Simulation summary

r2SCAN+rVV10 run on HfSnS2Se2 [P2/m] (remark: doubtful: it includes the strain energy of another functional's geometry) finished: formation energy from the elements = -1.04 eV atom⁻¹
LDA run on YScTa2O8 [P1, No. 1] (remark: doubtful: it includes the strain energy of another functional's geometry) finished: formation energy from the elements = -3.58 eV atom⁻¹